Computed values

AgHgSI in Pmma, no. 51 by r2SCAN+rVV10 → elastic modulus c11 27.6 GPa, elastic modulus c12 28.5 GPa, elastic modulus c13 28.3 GPa, elastic modulus c22 51.2 GPa, elastic modulus c23 34.1 GPa, elastic modulus c33 47.2 GPa
Na8P8O24·6H2O in P-1 by r2SCAN → elastic modulus c11 76.8 GPa, elastic modulus c12 19.5 GPa, elastic modulus c13 16.6 GPa, elastic modulus c22 54.4 GPa, elastic modulus c23 21.9 GPa, elastic modulus c33 58.5 GPa